{"compound": "[In(H2O)6]³⁺ + C4H4NO2⁻ ⇌ [In(C4H4NO2)(H2O)5]²⁺ + H2O in water", "system": "ligand, in any protonation state: succinimidate", "method": "ωB97M-V/SMD//B3LYP-D4 with 12 explicit outer waters", "remark": "this method missed its lab check; the method's mean absolute error on like measurements is 1.8 log units; a structure keeps a stray imaginary mode", "log10 K_assoc at T = 25 °C": 9.1, "standard free energy of reaction (ΔG°_r, 25 °C) [kJ/mol]": -52.2}
{"compound": "the aqueous equilibrium [Ba(H2O)9]²⁺ + HPO4²⁻ ⇌ [Ba(HPO4)(H2O)8] + H2O", "system": "ligand, in any protonation state: phosphate", "method": "ωB97M-V/SMD//B3LYP-D4 with no outer waters", "remark": "this method missed its lab check; the method's mean absolute error on like measurements is 8.1 log units", "log10 K_assoc at T = 25 °C": 6.1, "standard free energy of reaction (ΔG°_r, 25 °C) [kJ/mol]": -34.9}
{"compound": "the aqueous equilibrium [Ag(H2O)4]⁺ + I⁻ ⇌ [AgI(H2O)] + 3 H2O", "method": "ωB97M-V/SMD//B3LYP-D4 with 12 explicit outer waters", "remark": "this method missed its lab check; the method's mean absolute error on like measurements is 1.8 log units", "log10 K_assoc at T = 25 °C": 3.7, "standard free energy of reaction (ΔG°_r, 25 °C) [kJ/mol]": -20.8}
{"compound": "the aqueous equilibrium [Al(H2O)6]³⁺ + C2H4O7P2⁴⁻ ⇌ [Al(C2H5O7P2)(OH)(H2O)3]⁻ + 2 H2O", "system": "ligand, in any protonation state: 1-hydroxyethane-1,1-diphosphonate", "method": "ωB97M-V/C-PCM//B3LYP-D4 with no outer waters", "remark": "the same calculation in ωB97M-V/SMD missed its lab check", "log10 K_assoc at T = 25 °C": 77.0}
{"compound": "the aqueous equilibrium [Cu(H2O)4]⁺ + C3H4N2 ⇌ [Cu(C3H4N2)(H2O)3]⁺ + H2O", "system": "ligand, in any protonation state: pyrazole", "method": "r2SCAN-D4/SMD//B3LYP-D4 with no outer waters", "remark": "the same calculation in ωB97M-V/SMD missed its lab check; the method's mean absolute error on like measurements is 8.8 log units", "log10 K_assoc at T = 25 °C": 7.3}
{"compound": "binding of F⁻ to [CrF(H2O)5]²⁺ in aqueous solution to form [CrF2(H2O)4]⁺ and H2O", "method": "r2SCAN-D4/SMD//B3LYP-D4 with no outer waters", "remark": "the same calculation in ωB97M-V/SMD missed its lab check; the method's mean absolute error on like measurements is 8.8 log units", "log10 K_assoc at T = 25 °C": 22.3}
{"compound": "[Ag(H2O)5]⁺(aq) + Cl⁻(aq) ⇌ [AgCl(H2O)2](aq) + 3 H2O", "method": "PBE0-D3(BJ)/SMD//B3LYP-D4 with no outer waters", "remark": "the same calculation in ωB97M-V/SMD missed its lab check; the method's mean absolute error on like measurements is 8.8 log units; a structure keeps a stray imaginary mode", "log10 K_assoc at T = 25 °C": 14.3}
{"compound": "binding of Cl⁻ to [VO(H2O)5]²⁺ in aqueous solution to form [VOCl(H2O)4]⁺ and H2O", "method": "ωB97M-V/SMD//B3LYP-D4 with 12 explicit outer waters", "remark": "this method missed its lab check; the method's mean absolute error on like measurements is 1.8 log units; a structure keeps a stray imaginary mode", "log10 K_assoc at T = 25 °C": -1.1, "standard free energy of reaction (ΔG°_r, 25 °C) [kJ/mol]": 6.0}
{"compound": "displacement of one H2O from aqueous [Al(H2O)6]³⁺ by SO4²⁻ to form [Al(SO4)(H2O)5]⁺", "system": "ligand, in any protonation state: sulfate", "method": "ωB97M-V/SMD//B3LYP-D4 with 12 explicit outer waters", "remark": "this method missed its lab check; the method's mean absolute error on like measurements is 1.8 log units", "log10 K_assoc at T = 25 °C": 4.3, "standard free energy of reaction (ΔG°_r, 25 °C) [kJ/mol]": -24.8}
{"compound": "the aqueous equilibrium [Cu(H2O)6]²⁺ + C3H2O4²⁻ ⇌ [Cu(C3H2O4)(H2O)3] + 3 H2O", "system": "ligand, in any protonation state: malonate", "method": "r2SCAN-D4/SMD//B3LYP-D4 with 12 explicit outer waters", "remark": "the same calculation in ωB97M-V/SMD missed its lab check; the method's mean absolute error on like measurements is 1.9 log units", "log10 K_assoc at T = 25 °C": 11.0}
{"compound": "aqueous equilibrium [Zn(H2O)6]²⁺ + C2H4O7P2⁴⁻ ⇌ [Zn(C2H4O7P2)(H2O)4]²⁻ + 2 H2O", "system": "ligand, in any protonation state: 1-hydroxyethane-1,1-diphosphonate", "method": "r2SCAN-D4/SMD//B3LYP-D4 with 12 explicit outer waters", "remark": "the same calculation in ωB97M-V/SMD missed its lab check; the method's mean absolute error on like measurements is 1.9 log units", "log10 K_assoc at T = 25 °C": 16.7}
{"compound": "aqueous F⁻ association ([BiF(H2O)7]²⁺ + F⁻ = [BiF2(H2O)5]⁺ + 2 H2O)", "method": "ωB97M-V/SMD//B3LYP-D4 with 12 explicit outer waters plus a DLPNO-CCSD(T) correction found without them", "remark": "the same calculation in ωB97M-V/SMD missed its lab check; the method's mean absolute error on like measurements is 2.3 log units", "log10 K_assoc at T = 25 °C": 5.5}
{"compound": "aqueous binding of C3H2O4²⁻ to [Ba(H2O)9]²⁺ yielding [Ba(C3H2O4)(H2O)6] + 3 H2O", "system": "ligand, in any protonation state: malonate", "method": "LC-ωPBE-D3(BJ)/SMD//B3LYP-D4 with no outer waters", "remark": "the same calculation in ωB97M-V/SMD missed its lab check; the method's mean absolute error on like measurements is 8.8 log units", "log10 K_assoc at T = 25 °C": 7.4}
{"compound": "[Pt(H2O)4]²⁺ + NH3 ⇌ [Pt(NH3)(H2O)3]²⁺ + H2O in water", "method": "ωB97M-V/SMD//B3LYP-D4 with 12 explicit outer waters plus a DLPNO-CCSD(T) correction found without them", "remark": "the same calculation in ωB97M-V/SMD missed its lab check; the method's mean absolute error on like measurements is 2.3 log units", "log10 K_assoc at T = 25 °C": 13.4}
{"compound": "complexation reaction [TaF5(H2O)2] + F⁻ → [TaF6]⁻ + 2 H2O in water", "method": "r2SCAN-D4/SMD//B3LYP-D4 with 12 explicit outer waters", "remark": "the same calculation in ωB97M-V/SMD missed its lab check; the method's mean absolute error on like measurements is 1.9 log units", "log10 K_assoc at T = 25 °C": 3.7}
{"compound": "the aqueous equilibrium [Ru(H2O)6]³⁺ + C6H5O⁻ ⇌ [Ru(C6H5O)(H2O)5]²⁺ + H2O", "system": "ligand, in any protonation state: phenolate", "method": "r2SCAN-D4/SMD//B3LYP-D4 with 12 explicit outer waters", "remark": "the same calculation in ωB97M-V/SMD missed its lab check; the method's mean absolute error on like measurements is 1.9 log units", "log10 K_assoc at T = 25 °C": 9.3}
{"compound": "the aqueous equilibrium [Al(H2O)6]³⁺ + CO3²⁻ ⇌ [Al(HCO3)(OH)(H2O)4]⁺ + H2O", "system": "ligand, in any protonation state: carbonate", "method": "r2SCAN-D4/SMD//B3LYP-D4 with 12 explicit outer waters", "remark": "the same calculation in ωB97M-V/SMD missed its lab check; the method's mean absolute error on like measurements is 1.9 log units", "log10 K_assoc at T = 25 °C": 9.1}
{"compound": "the aqueous equilibrium [Cu(H2O)4]⁺ + C3H3NS ⇌ [Cu(C3H3NS)(H2O)3]⁺ + H2O", "system": "ligand, in any protonation state: thiazole", "method": "PBE0-D3(BJ)/SMD//B3LYP-D4 with 12 explicit outer waters", "remark": "the same calculation in ωB97M-V/SMD missed its lab check; the method's mean absolute error on like measurements is 2.2 log units", "log10 K_assoc at T = 25 °C": 5.3}
{"compound": "the aqueous equilibrium [Sc(HO2)(H2O)5]²⁺ + HO2⁻ ⇌ [Sc(HO2)2(H2O)4]⁺ + H2O", "system": "ligand, in any protonation state: peroxide", "method": "ωB97M-V/C-PCM//B3LYP-D4 with no outer waters", "remark": "the same calculation in ωB97M-V/SMD missed its lab check", "log10 K_assoc at T = 25 °C": 22.0}
{"compound": "aqueous-phase conversion of [SnCl(H2O)5]³⁺ to [SnCl2(H2O)4]²⁺ by coordination of Cl⁻ and loss of H2O", "method": "r2SCAN-D4/SMD//B3LYP-D4 with no outer waters", "remark": "the same calculation in ωB97M-V/SMD missed its lab check; the method's mean absolute error on like measurements is 8.8 log units", "log10 K_assoc at T = 25 °C": 19.2}
{"compound": "aqueous binding of C6H4O2²⁻ to [Sn(H2O)5]²⁺ yielding [Sn(C6H4O2)(H2O)2] + 3 H2O", "system": "ligand, in any protonation state: catecholate", "method": "ωB97M-V/C-PCM//B3LYP-D4 with no outer waters", "remark": "the same calculation in ωB97M-V/SMD missed its lab check", "log10 K_assoc at T = 25 °C": 53.1}
{"compound": "the aqueous equilibrium [Cr(H2O)6]³⁺ + NH3 ⇌ [Cr(NH3)(H2O)5]³⁺ + H2O", "method": "r2SCAN-D4/SMD//B3LYP-D4 with no outer waters", "remark": "the same calculation in ωB97M-V/SMD missed its lab check; the method's mean absolute error on like measurements is 8.8 log units", "log10 K_assoc at T = 25 °C": 8.2}
{"compound": "the aqueous equilibrium [Mn(H2O)6]³⁺ + NH3 ⇌ [Mn(NH3)(H2O)5]³⁺ + H2O", "method": "LC-ωPBE-D3(BJ)/SMD//B3LYP-D4 with no outer waters", "remark": "the same calculation in ωB97M-V/SMD missed its lab check; the method's mean absolute error on like measurements is 8.8 log units", "log10 K_assoc at T = 25 °C": 12.1}
{"compound": "the aqueous equilibrium [ZnF(H2O)5]⁺ + F⁻ ⇌ [ZnF2(H2O)4] + H2O", "method": "r2SCAN-D4/SMD//B3LYP-D4 with no outer waters", "remark": "the same calculation in ωB97M-V/SMD missed its lab check; the method's mean absolute error on like measurements is 8.8 log units", "log10 K_assoc at T = 25 °C": 12.4}
{"compound": "the aqueous equilibrium [PtCl4(H2O)2] + Cl⁻ ⇌ [PtCl5(H2O)]⁻ + H2O", "method": "r2SCAN-D4/SMD//B3LYP-D4 with 12 explicit outer waters", "remark": "the same calculation in ωB97M-V/SMD missed its lab check; the method's mean absolute error on like measurements is 1.9 log units", "log10 K_assoc at T = 25 °C": 0.9}
{"compound": "solution-phase equilibrium C6H4N3⁻ + [Mn(H2O)6]²⁺ ⇌ [Mn(C6H4N3)(H2O)5]⁺ + H2O (solvent: water)", "system": "ligand, in any protonation state: benzotriazole", "method": "PBE0-D3(BJ)/SMD//B3LYP-D4 with 12 explicit outer waters", "remark": "the same calculation in ωB97M-V/SMD missed its lab check; the method's mean absolute error on like measurements is 2.2 log units", "log10 K_assoc at T = 25 °C": 2.5}
{"compound": "ligand-exchange equilibrium [Hg(NH3)(H2O)5]²⁺ + NH3 ⇌ [Hg(NH3)2(H2O)2]²⁺ + 3 H2O in water", "method": "PBE0-D3(BJ)/SMD//B3LYP-D4 with 12 explicit outer waters", "remark": "the same calculation in ωB97M-V/SMD missed its lab check; the method's mean absolute error on like measurements is 2.2 log units", "log10 K_assoc at T = 25 °C": 9.1}
{"compound": "the aqueous equilibrium [CoCl(H2O)5]⁺ + Cl⁻ ⇌ [CoCl2(H2O)4] + H2O", "method": "ωB97M-V/C-PCM//B3LYP-D4 with no outer waters", "remark": "the same calculation in ωB97M-V/SMD missed its lab check", "log10 K_assoc at T = 25 °C": 5.4}
{"compound": "complexation reaction [In(H2O)6]³⁺ + C2H2O2S²⁻ = [In(C2H2O2S)(H2O)4]⁺ + 2 H2O in water", "system": "ligand, in any protonation state: thioglycolate", "method": "DLPNO-CCSD(T)/CBS//B3LYP-D4 plus ωB97M-V/SMD solvation with no outer waters", "remark": "the same calculation in ωB97M-V/SMD missed its lab check; the method's mean absolute error on like measurements is 9.5 log units", "log10 K_assoc at T = 25 °C": 38.7}
{"compound": "the aqueous equilibrium [Fe(H2O)6]²⁺ + C2O4²⁻ ⇌ [Fe(C2O4)(H2O)4] + 2 H2O", "system": "ligand, in any protonation state: oxalate", "method": "ωB97M-V/C-PCM//B3LYP-D4 with no outer waters", "remark": "the same calculation in ωB97M-V/SMD missed its lab check", "log10 K_assoc at T = 25 °C": 19.2}
{"compound": "aqueous equilibrium [PbCl3]⁻ + Cl⁻ + H2O ⇌ [PbCl4(H2O)]²⁻", "method": "DLPNO-CCSD(T)/CBS//B3LYP-D4 plus ωB97M-V/SMD solvation with no outer waters", "remark": "the same calculation in ωB97M-V/SMD missed its lab check; the method's mean absolute error on like measurements is 9.5 log units", "log10 K_assoc at T = 25 °C": -5.0}
{"compound": "aqueous complexation reaction Cr(HO2)2(H2O)4⁺ + HO2⁻ = Cr(HO2)3(H2O)3⁰ + H2O", "system": "ligand, in any protonation state: peroxide", "method": "ωB97M-V/SMD//B3LYP-D4 with 12 explicit outer waters", "remark": "this method missed its lab check; the method's mean absolute error on like measurements is 1.8 log units", "log10 K_assoc at T = 25 °C": 3.9, "standard free energy of reaction (ΔG°_r, 25 °C) [kJ/mol]": -22.3}